Relaxed structures from a DFT study of an adlayer of CH3O on Co/Si-terminated CoSi2(110)

They can include metastable forms and reference structures, such as a clean host or a free molecule. Learned potentials proposed many of the starting structures, and made any amorphous part.

A slab (C12Co30H36O12Si60), relaxed in rev-vdW-DF2 with the first 54 atoms held:
150
Lattice="11.3475 0 0 -3.7825 10.6985 0 0 0 25" pbc="T T F"
Co 0 0 6
Si 6.935 0.446 6
Si 9.456 1.337 6
Co 5.043 1.783 6
Si 0.63 2.229 6
Si 3.152 3.12 6
Co -1.261 3.566 6
Si 5.674 4.012 6
Si 8.195 4.904 6
Co 3.783 5.349 6
Si -0.63 5.795 6
Si 1.891 6.687 6
Co -2.522 7.132 6
Si 4.413 7.578 6
Si 6.935 8.47 6
Co 2.522 8.915 6
Si -1.891 9.361 6
Si 0.63 10.253 6
Si 1.261 0.446 7.891
Co 8.195 0.892 7.891
Si 3.783 1.337 7.891
Si 6.304 2.229 7.891
Co 1.891 2.675 7.891
Si 8.826 3.12 7.891
Si 0 4.012 7.891
Co 6.935 4.458 7.891
Si 2.522 4.904 7.891
Si 5.043 5.795 7.891
Co 0.63 6.241 7.891
Si 7.565 6.687 7.891
Si -1.261 7.578 7.891
Co 5.674 8.024 7.891
Si 1.261 8.47 7.891
Si 3.782 9.361 7.891
Co -0.63 9.807 7.891
Si 6.304 10.253 7.891
Co 0 0 9.783
Si 6.935 0.446 9.783
Si 9.456 1.337 9.783
Co 5.043 1.783 9.783
Si 0.63 2.229 9.783
Si 3.152 3.12 9.783
Co -1.261 3.566 9.783
Si 5.674 4.012 9.783
Si 8.195 4.904 9.783
Co 3.783 5.349 9.783
Si -0.63 5.795 9.783
Si 1.891 6.687 9.783
Co -2.522 7.132 9.783
Si 4.413 7.578 9.783
Si 6.935 8.47 9.783
Co 2.522 8.915 9.783
Si -1.891 9.361 9.783
Si 0.63 10.253 9.783
Co 1.875 2.666 11.642
Co 6.965 4.456 11.647
Si -1.239 7.64 11.6
Co 5.668 7.998 11.647
Co -0.606 9.854 11.635
Si 1.236 0.431 11.684
Si 3.815 1.388 11.711
Si 6.289 2.255 11.653
Si 8.854 3.103 11.692
Si -0.013 4.024 11.689
Si 2.518 4.892 11.668
Si 5.033 5.753 11.685
Si 7.573 6.702 11.663
Si 1.286 8.455 11.712
Si 3.781 9.365 11.67
Si 6.318 10.213 11.672
Co 8.188 0.883 11.758
Co 0.563 6.24 11.938
Si 0.589 2.108 13.405
Si 8.297 4.99 13.389
Si 4.397 7.499 13.403
Si -1.924 9.421 13.424
Si 0.698 10.32 13.395
Si 6.867 0.496 13.495
Si 9.537 1.316 13.467
Si 3.155 3.112 13.456
Si 5.7 4.019 13.459
Si 2.006 6.686 13.549
Co -2.461 7.235 13.452
Si 6.989 8.417 13.469
Co 5.096 1.849 13.644
Co -1.213 3.545 13.557
Co 3.771 5.291 13.604
Co 2.582 8.926 13.589
Co 7.511 10.64 13.631
Si -0.65 5.801 13.802
O 1.851 2.547 14.639
O 7.011 4.564 14.634
O 5.693 7.836 14.643
O -0.604 9.944 14.608
O 8.979 2.145 14.896
O -0.055 4.62 14.943
O 3.636 10.244 14.859
O -1.112 7.031 14.983
O 1.606 7.597 14.976
O 3.977 5.441 15.53
O 4.972 1.741 15.595
O 7.803 9.836 15.616
H 1.465 0.873 15.752
H 7.348 6.193 15.825
C 1.989 1.823 15.891
C 6.926 5.192 15.933
C -0.427 9.814 16.043
C 9.474 1.646 16.141
H 3.061 1.684 16.063
C 5.573 8.031 16.07
H 9.2 0.593 16.246
H 10.568 1.707 16.183
H 6.869 2.398 16.183
H 2.225 4.548 16.238
H 5.865 5.259 16.196
H 0.107 8.886 16.224
C 3.083 10.235 16.186
H 2.014 10.453 16.155
H 3.684 3.551 16.341
C -0.439 4.409 16.302
C -1.691 7.087 16.292
C 1.885 7.262 16.338
H -2.41 7.918 16.291
H 5.255 9.056 16.255
H 9.82 4.282 16.391
C 3.315 4.584 16.414
H 4.851 7.289 16.43
H 0.147 10.684 16.377
C 5.824 2.322 16.536
H 2.953 7.077 16.489
H 6.554 7.871 16.522
H -1.416 9.793 16.497
H 9.141 6.164 16.56
H 1.342 6.349 16.602
H 3.27 9.251 16.622
H 1.549 2.415 16.704
H 0.049 3.496 16.654
H 7.502 4.596 16.658
H 7.36 0.297 16.8
H 5.501 3.336 16.828
H -0.114 5.241 16.939
H 9.031 2.233 16.962
H -0.903 7.277 17.038
H 1.541 8.078 16.987
C 7.63 10.103 16.975
H 0.49 0.372 17.32
H 6.575 10.107 17.317
H 5.821 1.721 17.474
H 3.474 4.927 17.463
H -3.213 9.321 17.591

A slab (C12Co30H36O12Si60), relaxed in rev-vdW-DF2 with the first 54 atoms held:
150
Lattice="11.3475 0 0 -3.7825 10.6985 0 0 0 25" pbc="T T F"
Co 0 0 6
Si 6.935 0.446 6
Si 9.456 1.337 6
Co 5.043 1.783 6
Si 0.63 2.229 6
Si 3.152 3.12 6
Co -1.261 3.566 6
Si 5.674 4.012 6
Si 8.195 4.904 6
Co 3.783 5.349 6
Si -0.63 5.795 6
Si 1.891 6.687 6
Co -2.522 7.132 6
Si 4.413 7.578 6
Si 6.935 8.47 6
Co 2.522 8.915 6
Si -1.891 9.361 6
Si 0.63 10.253 6
Si 1.261 0.446 7.891
Co 8.195 0.892 7.891
Si 3.783 1.337 7.891
Si 6.304 2.229 7.891
Co 1.891 2.675 7.891
Si 8.826 3.12 7.891
Si 0 4.012 7.891
Co 6.935 4.458 7.891
Si 2.522 4.904 7.891
Si 5.043 5.795 7.891
Co 0.63 6.241 7.891
Si 7.565 6.687 7.891
Si -1.261 7.578 7.891
Co 5.674 8.024 7.891
Si 1.261 8.47 7.891
Si 3.782 9.361 7.891
Co -0.63 9.807 7.891
Si 6.304 10.253 7.891
Co 0 0 9.783
Si 6.935 0.446 9.783
Si 9.456 1.337 9.783
Co 5.043 1.783 9.783
Si 0.63 2.229 9.783
Si 3.152 3.12 9.783
Co -1.261 3.566 9.783
Si 5.674 4.012 9.783
Si 8.195 4.904 9.783
Co 3.783 5.349 9.783
Si -0.63 5.795 9.783
Si 1.891 6.687 9.783
Co -2.522 7.132 9.783
Si 4.413 7.578 9.783
Si 6.935 8.47 9.783
Co 2.522 8.915 9.783
Si -1.891 9.361 9.783
Si 0.63 10.253 9.783
Si 1.275 0.458 11.648
Co 6.943 4.464 11.641
Si 2.487 4.894 11.568
Co -0.635 9.801 11.642
Si 6.28 10.21 11.582
Co 8.169 0.885 11.736
Si 3.8 1.34 11.709
Si 6.275 2.229 11.667
Co 1.933 2.717 11.749
Si 8.823 3.116 11.659
Si -0.017 4.016 11.661
Si 5.033 5.772 11.662
Si 7.589 6.696 11.718
Si -1.32 7.596 11.701
Si 1.262 8.448 11.664
Si 3.763 9.348 11.671
Co 0.58 6.249 11.757
Co 5.698 8.031 11.787
Si 9.54 1.353 13.382
Si 0.56 2.099 13.38
Si 5.601 3.917 13.363
Si 8.199 4.922 13.441
Si 4.3 7.375 13.411
Si -1.972 9.322 13.413
Si 0.659 10.227 13.418
Co 7.499 10.666 13.438
Si 6.858 0.404 13.455
Co 10.08 3.557 13.546
Co 3.649 5.224 13.463
Si -0.739 5.795 13.47
Si 1.938 6.638 13.462
Co 2.514 8.864 13.56
Co 5.058 1.719 13.666
Si 3.202 2.966 13.766
Co 8.798 7.107 13.762
Si 6.86 8.271 13.765
O 6.85 4.458 14.625
O -0.618 9.749 14.625
O 1.737 2.349 14.75
O -0.131 4.831 14.797
O 5.439 7.446 14.772
O 3.675 10.164 14.78
O 9.046 2.112 14.876
O 1.44 7.564 14.87
O 6.66 9.612 14.931
O 3.556 4.092 15.174
H 1.31 0.528 15.581
O 5.045 1.177 15.6
O -2.082 6.968 15.728
C 1.843 1.443 15.866
H 7.143 2.871 15.922
H 4.866 5.793 15.857
H 2.903 1.226 16.014
C 6.985 3.951 15.969
H 1.765 4.713 16.006
C 5.451 6.709 15.997
C -0.459 9.403 16.024
C 9.666 1.807 16.125
H -0.597 1.958 16.067
H 3.026 7.12 16.149
H -0.466 8.314 16.104
H -3.121 8.981 16.145
H -1.629 4.627 16.226
C -0.546 4.771 16.16
H 6.489 6.45 16.216
C 1.967 7.397 16.184
C 7.25 9.473 16.223
C 3.511 10.315 16.186
C 2.752 4.369 16.316
H 9.468 0.77 16.403
H 7.837 4.461 16.437
H 0.469 9.878 16.355
H 7.485 0.651 16.485
H 6.069 4.177 16.521
H 2.49 10.079 16.496
H -0.029 3.921 16.627
H -1.299 9.818 16.594
H -0.292 5.7 16.681
H 1.404 6.624 16.721
H 1.861 8.337 16.733
H 4.233 9.64 16.677
H 7.367 10.459 16.687
H 1.39 1.893 16.763
H 5.034 7.321 16.813
C 4.985 1.754 16.859
H 9.251 2.476 16.895
H 4.62 2.795 16.866
H 3.248 5.146 16.916
H 6.589 8.872 16.865
H 2.661 3.477 16.951
C 8.869 6.956 17.047
H 7.796 7.147 17.243
H 5.974 1.767 17.377
H 4.312 1.171 17.534
H 9.085 5.983 17.554
H -1.931 7.722 17.653

A slab (C13Co30H39O13Si60), relaxed in rev-vdW-DF2 with the first 54 atoms held:
155
Lattice="11.3475 0 0 -3.7825 10.6985 0 0 0 25" pbc="T T F"
Co 0 0 6
Si 6.935 0.446 6
Si 9.456 1.337 6
Co 5.043 1.783 6
Si 0.63 2.229 6
Si 3.152 3.12 6
Co -1.261 3.566 6
Si 5.674 4.012 6
Si 8.195 4.904 6
Co 3.783 5.349 6
Si -0.63 5.795 6
Si 1.891 6.687 6
Co -2.522 7.132 6
Si 4.413 7.578 6
Si 6.935 8.47 6
Co 2.522 8.915 6
Si -1.891 9.361 6
Si 0.63 10.253 6
Si 1.261 0.446 7.891
Co 8.195 0.892 7.891
Si 3.783 1.337 7.891
Si 6.304 2.229 7.891
Co 1.891 2.675 7.891
Si 8.826 3.12 7.891
Si 0 4.012 7.891
Co 6.935 4.458 7.891
Si 2.522 4.904 7.891
Si 5.043 5.795 7.891
Co 0.63 6.241 7.891
Si 7.565 6.687 7.891
Si -1.261 7.578 7.891
Co 5.674 8.024 7.891
Si 1.261 8.47 7.891
Si 3.782 9.361 7.891
Co -0.63 9.807 7.891
Si 6.304 10.253 7.891
Co 0 0 9.783
Si 6.935 0.446 9.783
Si 9.456 1.337 9.783
Co 5.043 1.783 9.783
Si 0.63 2.229 9.783
Si 3.152 3.12 9.783
Co -1.261 3.566 9.783
Si 5.674 4.012 9.783
Si 8.195 4.904 9.783
Co 3.783 5.349 9.783
Si -0.63 5.795 9.783
Si 1.891 6.687 9.783
Co -2.522 7.132 9.783
Si 4.413 7.578 9.783
Si 6.935 8.47 9.783
Co 2.522 8.915 9.783
Si -1.891 9.361 9.783
Si 0.63 10.253 9.783
Si 6.485 2.348 11.443
Si 3.72 1.272 11.576
Co 6.959 4.531 11.608
Si 7.519 6.734 11.6
Si 1.221 8.466 11.583
Co -0.671 9.757 11.614
Si 1.228 0.393 11.693
Co 1.895 2.637 11.742
Si 8.878 3.129 11.673
Si 0.005 4.041 11.684
Si 2.586 4.854 11.736
Si 5.03 5.759 11.695
Si -1.25 7.516 11.681
Si 3.687 9.422 11.748
Si 6.274 10.273 11.661
Co 8.176 0.917 11.759
Co 5.624 8.03 11.797
Co 0.751 6.264 12
Co 5.386 1.591 13.124
Si 0.544 2.142 13.398
Si 3.452 2.885 13.437
Si 5.738 3.816 13.38
Si 8.246 4.926 13.369
Co 8.741 7.11 13.445
Si 4.229 7.478 13.429
Si -1.971 9.334 13.408
Si 0.61 10.253 13.36
Si 6.961 8.56 13.489
Co 2.333 8.751 13.53
Co -1.292 3.651 13.551
Co 3.93 5.124 13.618
Si -0.761 5.825 13.595
Co 11.317 0.006 13.684
Si 9.302 0.994 13.702
Si 1.893 6.499 13.906
Si 6.498 0.153 14.414
O 7.033 4.293 14.624
O -0.7 9.951 14.598
O 0.408 3.279 14.68
O 9.117 2.338 14.762
O 4.83 6.612 14.837
O 8.222 0.02 14.855
O 7.29 7.517 14.873
O 3.031 2.449 15.018
O 2.341 5.253 14.982
O 1.811 7.741 15.183
O -0.364 5.978 15.254
H 5.544 9.074 15.393
H -0.124 8.123 15.819
C 4.745 9.691 15.807
O 7.241 10.691 15.833
H 2.015 0.5 15.85
H 4.856 2.036 15.942
H 3.834 9.101 15.935
C -0.953 10.478 15.925
O 5.931 0.218 16.032
H -0.249 1.855 16.013
C 0.296 2.796 16.024
C 6.813 4.682 15.993
H 9.089 5.647 15.987
H 6.518 5.724 16.005
C 8.71 2.308 16.122
C 3.946 2.635 16.082
H -2.718 8.507 16.121
H 7.614 2.262 16.174
H 4.233 3.694 16.158
C 4.556 6.771 16.226
C 7.695 7.935 16.171
C 0.894 8.117 16.204
H 3.757 0.23 16.275
C -1.257 5.921 16.336
H 1.306 2.628 16.41
H 6.033 4.04 16.412
C 2.06 5.17 16.382
H 3.615 7.303 16.393
H 0.992 5.045 16.512
H 1.167 9.119 16.533
H 9.157 1.448 16.637
H 9.067 3.219 16.614
H -0.209 3.547 16.637
H 7.727 4.539 16.571
H 6.931 8.569 16.621
H -1.232 9.646 16.582
H 4.491 5.781 16.692
H 5.373 7.325 16.708
H 2.576 4.307 16.801
H -1.315 6.896 16.844
H 7.844 7.046 16.796
H 5.069 10.124 16.76
H 2.374 6.065 16.923
H 3.452 2.338 17.026
H 0.956 7.414 17.048
H -0.924 5.182 17.086
C 0.009 0.011 17.17
C 6.31 0.229 17.388
H 0.446 0.969 17.539
H -3.053 9.927 17.502
H 7.226 0.81 17.575
H 2.692 9.905 17.778
H 6.667 10.547 17.813
H 5.492 0.686 17.974

A slab (C13Co30H39O13Si60), relaxed in rev-vdW-DF2 with the first 54 atoms held:
155
Lattice="11.3475 0 0 -3.7825 10.6985 0 0 0 25" pbc="T T F"
Co 0 0 6
Si 6.935 0.446 6
Si 9.456 1.337 6
Co 5.043 1.783 6
Si 0.63 2.229 6
Si 3.152 3.12 6
Co -1.261 3.566 6
Si 5.674 4.012 6
Si 8.195 4.904 6
Co 3.783 5.349 6
Si -0.63 5.795 6
Si 1.891 6.687 6
Co -2.522 7.132 6
Si 4.413 7.578 6
Si 6.935 8.47 6
Co 2.522 8.915 6
Si -1.891 9.361 6
Si 0.63 10.253 6
Si 1.261 0.446 7.891
Co 8.195 0.892 7.891
Si 3.783 1.337 7.891
Si 6.304 2.229 7.891
Co 1.891 2.675 7.891
Si 8.826 3.12 7.891
Si 0 4.012 7.891
Co 6.935 4.458 7.891
Si 2.522 4.904 7.891
Si 5.043 5.795 7.891
Co 0.63 6.241 7.891
Si 7.565 6.687 7.891
Si -1.261 7.578 7.891
Co 5.674 8.024 7.891
Si 1.261 8.47 7.891
Si 3.782 9.361 7.891
Co -0.63 9.807 7.891
Si 6.304 10.253 7.891
Co 0 0 9.783
Si 6.935 0.446 9.783
Si 9.456 1.337 9.783
Co 5.043 1.783 9.783
Si 0.63 2.229 9.783
Si 3.152 3.12 9.783
Co -1.261 3.566 9.783
Si 5.674 4.012 9.783
Si 8.195 4.904 9.783
Co 3.783 5.349 9.783
Si -0.63 5.795 9.783
Si 1.891 6.687 9.783
Co -2.522 7.132 9.783
Si 4.413 7.578 9.783
Si 6.935 8.47 9.783
Co 2.522 8.915 9.783
Si -1.891 9.361 9.783
Si 0.63 10.253 9.783
Si 6.422 2.3 11.506
Si 3.78 1.299 11.598
Si 8.852 3.105 11.64
Si 2.495 4.878 11.575
Si 7.556 6.746 11.641
Co -0.678 9.792 11.628
Si 1.224 0.436 11.706
Si 0.004 3.99 11.665
Co 6.921 4.497 11.688
Si 5.02 5.729 11.694
Si -1.259 7.558 11.662
Si 1.264 8.49 11.652
Si 3.771 9.405 11.674
Si 6.285 10.279 11.664
Co 8.17 0.9 11.765
Co 1.937 2.662 11.813
Co 5.648 8.008 11.769
Co 0.702 6.281 11.87
Co 5.415 1.508 13.289
Si 8.29 4.967 13.278
Si 0.498 2.174 13.45
Co 3.674 5.118 13.434
Si -0.72 5.759 13.431
Si 4.23 7.423 13.392
Si -1.998 9.367 13.396
Si 0.562 10.263 13.386
Co 10.016 3.661 13.534
Si 5.659 3.83 13.49
Co -2.525 7.149 13.546
Si 6.917 8.546 13.515
Co 2.485 9.144 13.531
Si 3.485 2.755 13.574
Co 11.269 0.012 13.711
Si 9.221 0.977 13.744
Si 1.901 6.707 13.728
O -0.708 9.839 14.604
O 8.988 2.4 14.723
O 0.266 3.251 14.803
O 2.217 5.395 14.843
O 7.284 7.441 14.812
Si 6.386 0.416 14.866
O 1.567 7.918 14.94
O 8.117 0.025 15.021
O 2.738 2.309 15.018
O 6.256 4.314 15.028
O -0.913 6.554 14.975
O 4.647 7.825 14.999
H 5.759 6.293 15.822
O -3.348 10.494 15.803
H 4.025 6.073 15.91
H -0.557 1.756 15.963
H 7.384 2.22 15.998
C 8.396 2.644 15.98
H 8.935 5.507 15.974
C 4.818 6.816 15.982
H -0.574 8.332 15.999
C -0.659 9.416 15.996
H 5.912 9.932 16.03
H 4.21 1.286 16.054
C 0.022 2.666 16.082
H 8.3 3.725 16.113
C -1.405 5.91 16.148
C 3.242 1.768 16.217
H 2.097 3.863 16.163
C 5.64 3.904 16.237
C 1.994 4.941 16.172
C 7.516 7.732 16.192
H 5.636 2.809 16.327
H 4.595 4.239 16.294
H -2.888 8.262 16.321
C 4.887 10.227 16.265
H -0.753 5.086 16.444
C 1.811 7.828 16.351
H -1.593 9.756 16.438
O 5.961 0.113 16.465
H 0.994 5.22 16.508
H 0.21 9.885 16.455
H 2.521 1.031 16.579
H 0.969 2.398 16.555
H 2.739 7.309 16.569
H 6.706 8.35 16.581
H 4.287 9.378 16.601
H -0.507 3.384 16.72
H 7.52 6.78 16.741
H 1.88 8.842 16.745
H 8.993 2.226 16.804
H 0.977 7.302 16.835
H 2.718 5.37 16.885
H 8.666 0.318 17.024
H 3.357 2.554 16.989
H -1.443 6.651 16.961
H 4.803 7.278 16.985
H 6.198 4.338 17.085
C -3.555 10.662 17.157
H 10.77 0.673 17.456
H 1.139 0.347 17.682
H 7.538 9.713 17.693
C 6.108 0.565 17.791
H 6.745 1.461 17.869
H 5.115 0.811 18.209
H 2.776 10.466 18.41

A slab (C13Co30H39O13Si60), relaxed in rev-vdW-DF2 with the first 54 atoms held:
155
Lattice="11.3475 0 0 -3.7825 10.6985 0 0 0 25" pbc="T T F"
Co 0 0 6
Si 6.935 0.446 6
Si 9.456 1.337 6
Co 5.043 1.783 6
Si 0.63 2.229 6
Si 3.152 3.12 6
Co -1.261 3.566 6
Si 5.674 4.012 6
Si 8.195 4.904 6
Co 3.783 5.349 6
Si -0.63 5.795 6
Si 1.891 6.687 6
Co -2.522 7.132 6
Si 4.413 7.578 6
Si 6.935 8.47 6
Co 2.522 8.915 6
Si -1.891 9.361 6
Si 0.63 10.253 6
Si 1.261 0.446 7.891
Co 8.195 0.892 7.891
Si 3.783 1.337 7.891
Si 6.304 2.229 7.891
Co 1.891 2.675 7.891
Si 8.826 3.12 7.891
Si 0 4.012 7.891
Co 6.935 4.458 7.891
Si 2.522 4.904 7.891
Si 5.043 5.795 7.891
Co 0.63 6.241 7.891
Si 7.565 6.687 7.891
Si -1.261 7.578 7.891
Co 5.674 8.024 7.891
Si 1.261 8.47 7.891
Si 3.782 9.361 7.891
Co -0.63 9.807 7.891
Si 6.304 10.253 7.891
Co 0 0 9.783
Si 6.935 0.446 9.783
Si 9.456 1.337 9.783
Co 5.043 1.783 9.783
Si 0.63 2.229 9.783
Si 3.152 3.12 9.783
Co -1.261 3.566 9.783
Si 5.674 4.012 9.783
Si 8.195 4.904 9.783
Co 3.783 5.349 9.783
Si -0.63 5.795 9.783
Si 1.891 6.687 9.783
Co -2.522 7.132 9.783
Si 4.413 7.578 9.783
Si 6.935 8.47 9.783
Co 2.522 8.915 9.783
Si -1.891 9.361 9.783
Si 0.63 10.253 9.783
Si 6.423 2.3 11.505
Si 3.778 1.298 11.597
Si 8.852 3.105 11.64
Si 2.495 4.878 11.575
Si 7.557 6.746 11.642
Co -0.678 9.792 11.628
Si 1.223 0.436 11.705
Si 0.003 3.99 11.665
Co 6.922 4.498 11.687
Si 5.021 5.73 11.694
Si -1.259 7.557 11.663
Si 1.263 8.489 11.652
Si 3.771 9.405 11.673
Si 6.286 10.279 11.665
Co 8.171 0.901 11.765
Co 1.936 2.662 11.811
Co 5.649 8.009 11.771
Co 0.702 6.281 11.87
Co 5.414 1.509 13.285
Si 8.29 4.967 13.279
Si 0.498 2.175 13.449
Co 3.676 5.118 13.434
Si -0.719 5.759 13.434
Si 4.231 7.423 13.394
Si -1.997 9.367 13.396
Si 0.562 10.263 13.386
Co 10.015 3.661 13.534
Si 5.659 3.831 13.488
Co -2.524 7.148 13.547
Si 6.918 8.547 13.516
Co 2.484 9.141 13.528
Si 3.484 2.756 13.571
Co 11.271 0.014 13.711
Si 9.223 0.978 13.743
Si 1.903 6.709 13.728
O -0.708 9.839 14.605
O 8.989 2.399 14.724
O 0.266 3.251 14.803
O 2.225 5.4 14.845
O 7.285 7.445 14.814
Si 6.387 0.415 14.86
O 1.562 7.918 14.94
O 8.119 0.024 15.016
O 2.738 2.308 15.014
O 6.258 4.314 15.025
O -0.912 6.553 14.979
O 4.647 7.826 15.002
H 5.761 6.295 15.826
O -3.354 10.482 15.799
H 4.026 6.077 15.92
H 4.217 1.292 16.045
H -0.554 1.755 15.965
H 7.388 2.216 16.003
C 8.398 2.644 15.982
H 8.936 5.505 15.976
C 4.82 6.819 15.986
H -0.577 8.333 16.001
C -0.659 9.417 15.997
H 5.91 9.932 16.032
C 0.027 2.665 16.083
H 8.297 3.725 16.112
C 3.249 1.771 16.212
H 2.1 3.864 16.159
C 5.642 3.905 16.234
C 1.997 4.942 16.171
C -1.404 5.907 16.151
C 7.519 7.731 16.195
H 5.639 2.811 16.325
H 4.597 4.24 16.291
H -2.88 8.256 16.324
C 4.885 10.227 16.263
H -0.752 5.083 16.447
C 1.809 7.829 16.35
H -1.592 9.759 16.441
O 5.963 0.114 16.459
H 0.995 5.219 16.504
H 0.211 9.884 16.456
H 2.533 1.033 16.581
H 0.975 2.396 16.552
H 2.738 7.31 16.567
H 6.714 8.354 16.587
H 4.284 9.379 16.599
H -0.499 3.383 16.724
H 7.519 6.778 16.742
H 1.878 8.842 16.745
H 8.997 2.23 16.806
H 0.976 7.301 16.837
H 2.717 5.368 16.888
H 8.66 0.32 17.021
H 3.365 2.559 16.982
H -1.442 6.647 16.965
H 4.809 7.285 16.989
H 6.199 4.341 17.082
C -3.547 10.663 17.153
H 10.753 0.644 17.453
H 1.134 0.391 17.663
H 7.589 9.71 17.7
C 6.103 0.568 17.786
H 6.749 1.457 17.866
H 5.11 0.826 18.194
H 2.757 10.466 18.41

A slab (C13Co30H39O13Si60), relaxed in rev-vdW-DF2 with the first 54 atoms held:
155
Lattice="11.3475 0 0 -3.7825 10.6985 0 0 0 25" pbc="T T F"
Co 0 0 6
Si 6.935 0.446 6
Si 9.456 1.337 6
Co 5.043 1.783 6
Si 0.63 2.229 6
Si 3.152 3.12 6
Co -1.261 3.566 6
Si 5.674 4.012 6
Si 8.195 4.904 6
Co 3.783 5.349 6
Si -0.63 5.795 6
Si 1.891 6.687 6
Co -2.522 7.132 6
Si 4.413 7.578 6
Si 6.935 8.47 6
Co 2.522 8.915 6
Si -1.891 9.361 6
Si 0.63 10.253 6
Si 1.261 0.446 7.891
Co 8.195 0.892 7.891
Si 3.783 1.337 7.891
Si 6.304 2.229 7.891
Co 1.891 2.675 7.891
Si 8.826 3.12 7.891
Si 0 4.012 7.891
Co 6.935 4.458 7.891
Si 2.522 4.904 7.891
Si 5.043 5.795 7.891
Co 0.63 6.241 7.891
Si 7.565 6.687 7.891
Si -1.261 7.578 7.891
Co 5.674 8.024 7.891
Si 1.261 8.47 7.891
Si 3.782 9.361 7.891
Co -0.63 9.807 7.891
Si 6.304 10.253 7.891
Co 0 0 9.783
Si 6.935 0.446 9.783
Si 9.456 1.337 9.783
Co 5.043 1.783 9.783
Si 0.63 2.229 9.783
Si 3.152 3.12 9.783
Co -1.261 3.566 9.783
Si 5.674 4.012 9.783
Si 8.195 4.904 9.783
Co 3.783 5.349 9.783
Si -0.63 5.795 9.783
Si 1.891 6.687 9.783
Co -2.522 7.132 9.783
Si 4.413 7.578 9.783
Si 6.935 8.47 9.783
Co 2.522 8.915 9.783
Si -1.891 9.361 9.783
Si 0.63 10.253 9.783
Si 6.387 2.281 11.538
Co 6.954 4.514 11.614
Si -1.226 7.581 11.614
Co 5.632 8.007 11.647
Si 1.237 8.435 11.594
Co -0.652 9.813 11.59
Si 1.228 0.427 11.698
Si 3.838 1.332 11.678
Co 1.941 2.623 11.708
Si 8.855 3.099 11.691
Si 0.018 4.032 11.688
Si 2.577 4.847 11.723
Si 5.021 5.75 11.747
Si 7.556 6.733 11.652
Si 6.265 10.256 11.695
Co 8.142 0.895 11.82
Si 3.737 9.373 11.75
Co 0.682 6.245 11.967
Si 0.722 10.165 13.3
Co 5.435 1.556 13.394
Si 0.483 2.128 13.371
Si 5.743 3.868 13.4
Si 8.264 5.019 13.366
Si 6.973 8.433 13.405
Si -1.94 9.424 13.41
Co -1.266 3.614 13.502
Co -2.476 7.249 13.455
Si 4.386 7.47 13.471
Co 2.442 8.717 13.497
Si 3.176 3.002 13.65
Co 7.519 10.664 13.649
Si 9.303 1.042 13.744
Co 3.845 5.15 13.736
Si 2.072 6.472 13.695
Si -0.632 5.808 13.767
O -0.58 9.878 14.53
Si 2.824 10.694 14.537
O 7.005 4.503 14.6
O 5.799 7.806 14.636
O 1.609 2.67 14.669
O 3.995 1.881 14.774
O 9.067 2.434 14.798
O -1.125 7.088 14.926
O 8.302 0.084 15.002
O -0.323 4.699 15.05
O 1.63 7.464 15.065
O 4.328 5.397 15.737
O -3.373 9.969 15.702
H 1.621 4.751 15.786
H 2.068 1.08 15.911
H 4.621 3.483 15.909
H 6.693 6.395 15.854
H 6.04 9.817 15.944
C 1.606 2.062 15.974
C 4.559 2.395 15.991
C 7.149 4.165 15.992
C 6.242 7.376 15.95
C -0.451 9.674 15.962
H 5.55 1.969 16.099
H 7.125 3.08 16.09
C 0.581 4.836 16.135
H 3.402 7.357 16.144
H 0.292 8.897 16.127
C 4.995 10.045 16.148
O 2.227 10.526 16.125
H 10.268 1.544 16.24
C 9.492 2.312 16.153
C -1.656 6.893 16.237
H 4.392 9.141 16.247
H 0.575 1.959 16.298
H 8.113 4.548 16.34
C 2.335 7.542 16.307
H 6.976 8.123 16.268
H -1.437 9.379 16.306
H -1.95 5.847 16.401
H -2.525 7.547 16.362
H -0.134 10.617 16.414
H 9.879 3.277 16.499
H 6.326 4.625 16.544
H 0.442 5.81 16.61
H 5.39 7.333 16.631
H 2.138 2.721 16.667
H 2.172 8.54 16.717
H 8.646 2.018 16.791
H 3.946 2.099 16.856
H 0.372 4.059 16.883
H 1.955 6.788 17.008
H -0.896 7.17 16.986
C 3.984 5.183 17.058
C -3.405 10.255 17.066
H 4.901 10.657 17.052
H 2.968 4.763 17.23
H 10.948 0.282 17.387
C 6.225 0.196 17.46
H -2.448 10.655 17.468
H 6.84 1.108 17.569
H 4.677 4.481 17.587
H 4.025 6.121 17.663
H 7.736 9.334 17.666
H 5.252 0.391 17.948
H 2.941 10.082 18.021
